DFT results

[HSE06 hybrid DFT] monoclinic Pb₅SnS₂Te₄ (#6), Sb-on-Pb substitution (site 3 of 5), site fraction 1/10: computed widest gap near the Fermi level = 0.634 eV, computed gap between filled and empty levels = 0.000 eV
[r2SCAN meta-GGA] orthorhombic CuCoNiO₄ (#74) (remark: doubtful: a missing or small moment may come from starting with too little spin, or none): computed widest gap near the Fermi level = 0.232 eV, computed gap between filled and empty levels = 0.232 eV
[HSE06 hybrid DFT] rhombohedral Si₃C (#146), neutral C vacancy (site 1 of 3), 48-atom host supercell: computed widest gap near the Fermi level = 0.526 eV, computed gap between filled and empty levels = 0.000 eV
[DFT (PBEsol)] YSc4Al2N7 (C2/m), neutral Sc-on-Al antisite, 42-atom cell: computed widest gap near the Fermi level = 0.209 eV, computed gap between filled and empty levels = 0.209 eV
[HSE06 hybrid DFT] Li2CoSnS4 (Pc), neutral Sn-on-Li antisite (site 1 of 2), 32-atom cell: computed widest gap near the Fermi level = 1.215 eV, computed gap between filled and empty levels = 1.215 eV, net spin moment of the cell = 11 μB, largest spin moment on one atom = 2.581 μB; vs measured: undoped Li2CoSnS4 (monoclinic, Pc): band gap 2.42 eV
[r2SCAN+D3(BJ)] LN-type ZnSnO₃, Hf-on-Sn substitution, site fraction 1/8: computed widest gap near the Fermi level = 2.365 eV, computed gap between filled and empty levels = 2.365 eV; vs measured: undoped ZnSnO3 (R3c): band gap 3.4 eV
[MS2] rhombohedral Al₆As₅Sb (#146), neutral Sb antisite on the As site (site 3 of 3), 48-atom host supercell: computed widest gap near the Fermi level = 1.783 eV, computed gap between filled and empty levels = 1.783 eV
[HSE06 hybrid DFT] monoclinic LiBeN (#14), Ge-on-N substitution, site fraction 1/16: computed widest gap near the Fermi level = 1.270 eV, computed gap between filled and empty levels = 1.270 eV, net spin moment of the cell = 1 μB, largest spin moment on one atom = 0.183 μB
[r2SCAN meta-GGA] MgCd6SeTe6 (R3m), Zn substituting for Cd (site 4 of 6), 5.56% Zn: computed widest gap near the Fermi level = 1.247 eV, computed gap between filled and empty levels = 1.247 eV
[HSE06 hybrid DFT] triclinic LiHFeAsO₅ (#2), N-on-O substitution (site 4 of 5), site fraction 1/20 (remark: not the ground state): computed widest gap near the Fermi level = 2.113 eV, computed gap between filled and empty levels = 2.113 eV, net spin moment of the cell = 19 μB, largest spin moment on one atom = 4.296 μB
[RS-DDH] trigonal Zr₂Sn₃S₁₀ (#164): computed widest gap near the Fermi level = 1.898 eV, computed gap between filled and empty levels = 1.898 eV
[HSE06 hybrid DFT] orthorhombic TiI₂O₇ (#36), neutral interstitial I, 40-atom host supercell (remark: doubtful: the cells may differ in a second way, such as a distortion that only some of them made, so their differences needn't come from the stated change): computed widest gap near the Fermi level = 2.232 eV